Computed values

When an O atom (bonded to 3 In and 1 Ga; 2.59 Å from the defect) at an O vacancy holding one H (charge -1; as H on metal; the missing O was bonded to 2 In and 1 Zn; nearest metals Zn at 1.4 Å, Ga at 1.5 Å, In at 2.4 Å, Zn at 2.9 Å and Zn at 3.5 Å) in amorphous InGaZnO<sub>4</sub> cooled from the melt at 3 K/ps is calculated with HSE06 on r2SCAN geometries (remark: such values missed their lab check; a learned potential made the glass; metals trap two of the electrons, and in HSE06 such forms are almost never as stable as charge +1), the ¹⁷O C_Q is -2.26 MHz.